Calculations on the band of the O-H stretch of weakly hydrogen-bonded OH bonded to Si (2 modes per cell) at the reacting site after the step Al-O-H* + HfCl4 → Al-O-HfCl3* + HCl (earlier: AlMe3 monomer binds at O-H and loses Me as CH4, then H2O replaces the grafted group's Me with OH, releasing CH4 (twice)) on α-cristobalite SiO2(101) surface with 4.9 single silanol groups per nm² (1.6 nm² cell) with GGA-PBEsol (remark: not checked against measurements; the product may have lower forms; rough, from few k-points) yield an IR intensity per cell summed over both in-plane directions of 750 km/mol.